First-principles data

formula; space group; system; experiment; theory; remark; result
NaBr(110) (Fm-3m)/CdS(110) (F-43m) interface, coincidence cell 2; -; -; -; r²SCAN+rVV10; -; "interfacial work of separation 0.688 J m⁻²; shortest interatomic distance across the interface 2.77 angstrom; interface dipole -0.812 eV"
Fe(110) (Im-3m)/CaMgC2O6(10-11) (R-3) interface; -; -; -; r²SCAN+rVV10; this method failed a lab check: work of separation; interfacial work of separation 0.567 J m⁻²
Fm-3m LuS(100) on Fm-3m MgS(100); -; -; -; r²SCAN+rVV10 with HSE06 band edges; this method failed a lab check: a barrier's change between two metals on one substrate; "n-type SBH 0.0568 eV; p-type SBH 3.78 eV"
Ba3SnO(100) (Pm-3m)/TiAl3(001) (I4/mmm) interface, coincidence cell 2; -; -; -; r²SCAN+rVV10; -; "interfacial work of separation 1.76 J m⁻²; shortest interatomic distance across the interface 1.93 angstrom; contact potential -1.70 eV"
PbSb2O6(11-20) (P-31m)/MoTe2(0001) (P63/mmc) interface; -; -; -; r²SCAN+rVV10; -; "interfacial work of separation 0.335 J m⁻²; shortest interatomic distance across the interface 3.15 angstrom; interface dipole 0.388 eV"
Mg(10-10) (P63/mmc)/HoTl(110) (Pm-3m) interface; -; -; -; r²SCAN+rVV10; -; "interfacial work of separation 1.59 J m⁻²; shortest interatomic distance across the interface 2.79 angstrom; contact potential -0.105 eV"
Mo(110) on VC(001) (rock salt structure); -; -; -; r²SCAN+rVV10; -; "interfacial work of separation 4.23 J m⁻²; work of adhesion (capped at twice the metal surface energy) 4.23 J m⁻²; wetting angle θ 75.3 deg; interfacial separation 1.46 angstrom"
fluorite-type ThO2(111)/Hf(0001) interface; -; -; -; r²SCAN+rVV10; -; interfacial separation 1.37 angstrom
BaSnO3(100) (Pm-3m)/Ba3V2O8(0001) (R-3m) junction; -; -; -; r²SCAN+rVV10 with HSE06 band edges; -; "valence band offset ΔEv (positive if lower in Ba3V2O8) 0.902 eV; conduction band offset ΔEc (positive if lower in Ba3V2O8) -1.86 eV"
single-layer Sb2Te3 on a VTe2 electrode; -; -; -; r²SCAN+rVV10 with HSE06 band edges; this method failed a lab check: a barrier's change between two contacts, against spectra; "n-type SBH 0.308 eV; p-type SBH 0.426 eV"
P42/mnm SnO2(100) on I41/amd NbBO4(110); -; -; -; r²SCAN+rVV10 with HSE06 band edges; -; "valence band offset ΔEv (positive if lower in NbBO4) 0.0610 eV; conduction band offset ΔEc (positive if lower in NbBO4) -1.39 eV"
fluorite-type ThO2(111)/Ni(001) interface; -; -; Ni on ThO2: work of adhesion = 1.1 J/m² (1473 K, solid metal, equilibrium particle profile); r²SCAN+rVV10; this method failed a lab check: a work of adhesion's change between two substrates; "interfacial work of separation 1.57 J m⁻²; work of adhesion (capped at twice the metal surface energy) 1.57 J m⁻²; wetting angle θ 117 deg"
CdBr2(0001) (P63mc) [4H polytype]/K2Pt(111) (Fm-3m) junction; -; -; -; r²SCAN+rVV10 with HSE06 band edges; -; "valence band offset ΔEv (positive if lower in K2Pt) -3.67 eV; conduction band offset ΔEc (positive if lower in K2Pt) -1.61 eV"
Fm-3m Au(110) on Ia-3d Y3Al5O12(110); -; -; -; r²SCAN+rVV10; -; shortest interatomic distance across the interface 2.09 angstrom
PbTiO3/CaHf0.25Sn0.75O3 heterojunction, (001) orientation, at the in-plane lattice constant of LSAT; -; -; -; a dielectric-dependent hybrid + SOC; -; "valence band offset ΔEv (positive if lower in CaHf0.25Sn0.75O3) 1.94 eV; computed bandgap of PbTiO3 2.30 eV; computed bandgap of CaHf0.25Sn0.75O3 6.00 eV"
Ti(0001) (P63/mmc)/MgO(100) (Fm-3m) interface, coincidence cell 2; -; -; -; r²SCAN+rVV10; -; "shortest interatomic distance across the interface 2.12 angstrom; interface dipole 3.24 eV"
Ge/Zn0.25Mg0.75S0.75Se0.25 on GaAs(110); -; -; -; HSE06 + SOC; -; "valence band offset ΔEv (positive if lower in Zn0.25Mg0.75S0.75Se0.25) 2.68 eV; computed bandgap of Ge 0.711 eV; computed bandgap of Zn0.25Mg0.75S0.75Se0.25 3.69 eV"
TiIr5Si; P4/mmm; (001) surface, another cut; -; DFT (r2SCAN); -; surface energy σ 2.4 J m⁻²
magnesium aluminate spinel; No. 227; -; -; diffusion Monte Carlo on cohesion (with LDA's fixed nodes, against r²SCAN); -; diffusion Monte Carlo correction to the cohesive energy -0.02 eV/atom
Cr3C2(001) (Pnma) on top of B6O(10-11) (R-3m); -; -; -; r²SCAN+rVV10 with HSE06 band edges; this method failed a lab check: a barrier's change between two metals on one substrate; "n-type SBH 1.07 eV; p-type SBH 1.73 eV"
Fm-3m Pd(100) on Pm-3m BaSnO3(100); -; -; -; r²SCAN+rVV10; this method failed a lab check: work of separation; interfacial work of separation 1.87 J m⁻²
wurtzite-type ZnO(10−10)/Re(0001) interface; -; -; -; r²SCAN+rVV10; this method failed a lab check: a work of adhesion's change between two substrates; "interfacial work of separation 1.94 J m⁻²; work of adhesion (capped at twice the metal surface energy) 1.94 J m⁻²; wetting angle θ 113 deg"
Ca2PbTiO6; P21/c; -; -; DFT (r2SCAN); -; "crystallographic density Dx 5.80 g cm⁻³; E_compound − E_competing phases 34 meV/atom; E_coh 5.54 eV/atom"
Ag3Sn(001) (Pmmn)/SnO2(110) (P42/mnm) interface, coincidence cell 3; -; -; -; r²SCAN+rVV10; this method failed a lab check: work of separation; interfacial work of separation 1.07 J m⁻²
NbIr(101) (P4/mmm) on top of LaOCl(001) (P4/nmm); -; -; -; r²SCAN+rVV10 with HSE06 band edges; this method failed a lab check: a barrier's change between two metals on one substrate; "n-type SBH 1.30 eV; p-type SBH 4.30 eV"
W(110) (Im-3m)/ScAs(100) (Fm-3m) interface; -; -; -; r²SCAN+rVV10; -; "interfacial work of separation 2.89 J m⁻²; shortest interatomic distance across the interface 2.56 angstrom; contact potential 0.518 eV"
SrGd2O4(001) (Pnma)/Na3AgO2(112) (Ibam) junction; -; -; -; r²SCAN+rVV10 with HSE06 band edges; 4f levels left out; "valence band offset ΔEv (positive if lower in Na3AgO2) -1.82 eV; conduction band offset ΔEc (positive if lower in Na3AgO2) 0.975 eV"
PtCoO2(0001) (R-3m)/ZnS(111)B (F-43m) interface, coincidence cell 2; -; -; -; r²SCAN+rVV10; -; "shortest interatomic distance across the interface 2.32 angstrom; interface dipole -0.300 eV"
BaF2(111) (Fm-3m)/LaAsTe(001) (Pnma) interface; -; -; -; r²SCAN+rVV10; -; "interfacial work of separation 0.842 J m⁻²; shortest interatomic distance across the interface 2.44 angstrom; interface dipole -2.12 eV"
Be3Ir4Si; No. 139; (2 1 1) surface; -; DFT (r2SCAN); -; work function 4.7 eV
MoTeS/PtSSe vdW heterojunction; -; -; -; r²SCAN+rVV10; -; "interface binding energy 16.4 meV Å⁻²; interlayer spacing 3.36 angstrom; interface dipole 0.135 eV"
Al2Sc6O; No. 225; -; -; DFT (r2SCAN); -; mean atomic volume 19 Å³/atom